formula, space group, case, theory, remark, result
SrBi2TiO6, R3, -, HSE, doubtful: the result may have an error that comes from the set-up or the analysis, absorption edge at α = 10 μm⁻¹ 4.155 eV; spectral reflectance at 589 nm 16.68 %; RI at 589 nm 2.381; RI at 193 nm 2.486; extinction coefficient at 193 nm 1.485
FeAl6Ge2, P-62m, -, r²SCAN, -, bulk modulus B 91 GPa
CaCdPH, "R-3m, rhombohedral", -, r²SCAN, without LO-TO splitting, maximum zone-center phonon frequency (no LO-TO splitting) 1190 1/cm
Y4SeS2, "R-3m, rhombohedral", -, r²SCAN, -, lattice parameter along the a axis 3.907 Å; unit-cell parameter c 38.46 Å; ρ 4.887 g/cm3; avg. NN distance r_NN 2.755 Å
NbCo2Al, P4/mmm, -, PET-OMat-S (machine-learned potential), -, bulk modulus B 185 GPa
Hg5SeTe4, "I-4m2, tetragonal", +5.4% shear strain between [001] and [110], GGA-PBEsol, -, calculated bandgap 0.00 eV
SmZn5, "P6/mmm, hexagonal", -, GGA-PBEsol, -, formation enthalpy -0.27 eV atom⁻¹
Co4Fe, "R-3m, rhombohedral", -, HSE, -, mean density of states in a window of roughly ±0.2 eV centred on E_F 0.437 states/eV per atom; spin polarization near the Fermi level -55.89 %; maximum local spin moment 3.087 Bohr magnetons
CdI2-type TiTe2, -, +0.5% uniaxial strain along [11-20], r²SCAN+D3(BJ), -, ⟨ε_⊥⟩ -0.136 %
Zr4S5Te3, "Pm, monoclinic", -, rev-vdW-DF2, -, formation enthalpy -1.40 eV atom⁻¹
Ti2Br3ClI2, "Pm, monoclinic", +4.5% shear strain between [001] and [010], HSE06+D3, -, calculated bandgap 1.59 eV
HfBi, P63/mmc, -, r²SCAN, -, mean atomic volume 26.0 Å³/atom
Y5CoHg4, P4/mmm, -, PET-OMat-S (machine-learned potential), -, mean atomic volume 24.5 Å³/atom
Sr2RuMnO6, "P4/mcc, tetragonal", -, r²SCAN, -, ρ 6.065 g/cm3; avg. NN distance r_NN 2.063 Å; lattice parameter along the a axis 5.453 Å; unit-cell parameter c 7.868 Å
BeCd3S4, I-42m, +2% uniaxial strain along [110], HSE, -, calculated E_g (direct) 2.666 eV; hole effective mass m_h* harmonically averaged over directions 0.461 m_0; strain energy 1.828 meV per atom; axial stress under uniaxial loading (tensile positive) 1.412 GPa
CSe2, P42/mnm, -, rVV10, -, mean atomic volume 29.5 Å³/atom